When nickel incorporated on the iron sublattice (Ni_Fe) in Y2FeIr4P3 in P-4m2, tetragonal (substituted fraction x = 1/4) is calculated with PBEsol, the substitutional energy is -0.14 eV.
When ordered MoS0.5Te0.75Se0.75 in Pm, monoclinic is calculated with r²SCAN+rVV10, the average electron effective mass is 0.64 m_0.
We ran HSE06 on the SrNbNO2 (100) surface in I4cm, tetragonal (film 11.1 angstroms in thickness) and found that its electron affinity is 2.56 eV.
We ran HISS on CsAg3F6 in P1, triclinic and found that its calculated widest DOS gap near the Fermi level E_F is 3.069 eV and its calculated E_LUMO − E_HOMO is 0.000 eV.
When Hf2Zr3Sb3 in P6_3/mcm, hexagonal is calculated with HSE06, the electronic DOS in a window of about ±0.4 eV centered on the Fermi energy is 0.689 states/eV per atom.
We ran PET-OMat-S (machine-learned potential) on Ti4VPd3 in P4/mmm, tetragonal and found that its average volume per atom is 15.6 Å3/atom.
We ran r2SCAN on the CuInSn (110) surface in F-43m, cubic (film 17.8 angstroms in thickness) and found that its average nearest-neighbor distance is 2.706 Å, its extent of the slab's atomic coordinates along the surface normal is 15.93 Å and its smallest interatomic separation is 2.613 Å.
We ran SOGGA on the (001) surface of CaTiF6 in Fm-3m (8.2 Å film) (remark: doubtful: it includes the strain energy of another functional's geometry) and found that its surface energy γ is 0.26 J m⁻².
When the ordered Mg0.5Hg0.5Se (110) surface in I-42d, tetragonal (film 8.5 angstroms in thickness) is calculated with HSE06, the ionization energy is 6.38 eV.
We ran r²SCAN+D3(BJ) on a two-dimensional structure of beta-arsenic telluride in R-3m, rhombohedral (number of layers: 2) and found that its ionization energy is 4.87 eV.
When iron incorporated on the molybdenum sublattice (Fe_Mo) (next to 2 Mo and 6 V) in V3Mo4 in R-3, rhombohedral (substituted fraction x = 1/16) is calculated with MS1, the electronic DOS in a window of about ±0.4 eV centered on the Fermi energy is 0.649 states/eV per atom.
When neutral antisite ruthenium on the tantalum sublattice (Ru_Ta) in TaRu5 in C2/c, monoclinic (simulation box of 36 atoms) is calculated with WC, the electronic DOS in a window of about ±0.4 eV centered on the Fermi energy is 1.015 states/eV per atom.
When iron incorporated on the manganese sublattice (Fe_Mn) in TiMn2 in Fd-3m, cubic (substituted fraction x = 1/16) is calculated with r2SCAN (remark: doubtful), the substitutional energy is -1.40 eV.
We ran r2SCAN on the Pd2P (111) surface in Fm-3m, cubic (film 9.8 angstroms in thickness) and found that its workfunction is 4.34 eV.
When a two-dimensional structure of ordered Mg0.5Cd0.5I2 in P2/m, monoclinic (1 ML) is calculated with r²SCAN+D3(BJ), the heat of formation is -1.15 eV atom⁻¹.
When zinc incorporated on the tin sublattice (Zn_Sn) in A15 niobium-tin (substituted fraction x = 1/8) is calculated with PBEsol, the substitutional energy is 1.21 eV.
We ran LDA on YInI6 in C2, monoclinic and found that its average electron effective mass is 0.58 m_0.
When a neutral vacancy on the lanthanum sublattice (V_La) (next to 4 Ga and 4 Zn) in La3Zn2Ga in Cmmm, orthorhombic (simulation box of 24 atoms) is calculated with r²SCAN+SOC, the electronic DOS in a window of about ±0.4 eV centered on the Fermi energy is 0.950 states/eV per atom.
When the InBiS2 (010) surface in C2/m, monoclinic (film 3.7 angstroms in thickness) is calculated with SevenNet-l3i5 (machine-learned potential), the surface energy γ is 0.16 J m⁻².
We ran r²SCAN+rVV10 on iodine incorporated on the selenium sublattice (I_Se) in Y2MnSe4 in I4_1/amd, tetragonal (substituted fraction x = 1/16) (remark: doubtful: the moment doesn't fit the electron count, so bands are partly filled on this k-mesh) and found that its total magnetization of the cell is 19.79 Bohr magnetons and its largest atomic spin magnetic moment is 4.470 Bohr magnetons.
We ran PET-MAD-S 1.6 (machine-learned potential) on the C40 tantalum disilicide (11-20) surface (film 7.9 angstroms in thickness) and found that its surface energy γ is 2.31 J m⁻².
We ran TASK on lead incorporated on the magnesium sublattice (Pb_Mg) in BaMg2Ge2 in I4/mmm, tetragonal (substituted fraction x = 1/10) and found that its electronic DOS in a window of about ±0.4 eV centered on the Fermi energy is 0.266 states/eV per atom.
When ordered ZrNbTa2Si0.5Ge1.5 in I4mm, tetragonal is calculated with AM05 (remark: doubtful: it includes the strain energy of another functional's geometry), the enthalpy of mixing ΔH_mix from the P4mm end members ZrNbTa2Ge2 and ZrNbTa2Si2 is -3.311 meV atom⁻¹.
When Nb2FeNiSn2 in I-42d, tetragonal is calculated with r2SCAN, the direction-averaged hole mass m_h (harmonic mean) is 1.945 m_0, the G_H is 81.73 GPa, the Hill Young's modulus E_H is 210.2 GPa, the stiffness matrix element C11 is 301.5 GPa, the stiffness matrix element C12 is 93.92 GPa and the stiffness matrix element C13 is 94.20 GPa.
When the TiNbAu (001) surface in P4/nmm, tetragonal (film 9.2 angstroms in thickness) is calculated with PBEsol, the surface energy γ is 1.66 J m⁻².
When the IrSbS (100) surface in Pca2_1, orthorhombic (film 12.1 angstroms in thickness) is calculated with GW (G0W0 from r²SCAN), the calculated band gap is 0.82 eV.
We ran N12 on a neutral oxygen interstitial (O_i) in La3Zn2Sn2 in Immm, orthorhombic (supercell size: 35 atoms, reference: pure elements) (remark: doubtful: it includes the strain energy of another functional's geometry) and found that its E_form is -4.61 eV.
We ran vdW-DF-C09 on a neutral vacancy on the manganese sublattice (V_Mn) in CrMn2C in Cmcm, orthorhombic (supercell size: 24 atoms, reference: pure elements) (remark: doubtful: it includes the strain energy of another functional's geometry) and found that its E_form is 2.38 eV.
We ran PBEsol on lead incorporated on the bismuth sublattice (Pb_Bi) in UBi2O6 in P-3m1, trigonal (substituted fraction x = 1/8) and found that its substitutional energy is 1.21 eV.
When YScGa2O6 in P-3, trigonal is calculated with MACE-MPA-0 (machine-learned potential), the bulk modulus K is 164 GPa.
When a neutral Mo vacancy (site 2 of 3) in TiMo3Te8 in Pmm2 (24-atom cell) is calculated with HSE06, the electronic DOS in a window of about ±0.4 eV centered on the Fermi energy is 0.461 states/eV per atom.
When the Zr2GaC (11-20) surface in R3m, rhombohedral (film 6.6 angstroms in thickness) is calculated with r2SCAN, the electronic DOS in a window of about ±0.2 eV centered on the Fermi energy is 0.773 states/eV per atom.